{"formula": "CaSi2", "case": "(11-20) film, about 8 Å thick", "xc": "GGA-PBE", "density of states within about 0.2 eV of the Fermi level [states/eV per atom]": 0.374}
{"formula": "NbS2", "sg": "P63mc", "case": "sheet, 1 layer", "xc": "PBE+D3(BJ)", "density of states within about 0.2 eV of the Fermi level [states/eV per atom]": 0.598}
{"formula": "(100) FeB-type TiSi surface", "case": "6.5 Å film", "xc": "GGA-PBEsol", "remark": "doubtful", "density of states within about 0.2 eV of the Fermi level [states/eV per atom]": 0.562}
{"formula": "(11-20) LiNbO3-type LiOsO3 surface", "case": "5.0 Å film", "xc": "GGA-PBEsol", "density of states within about 0.2 eV of the Fermi level [states/eV per atom]": 0.551}